Calculated properties

Within HSE06 hybrid DFT, GaZn2O2N (Cmc21) is found to have a calculated E_gap of 2.6 eV.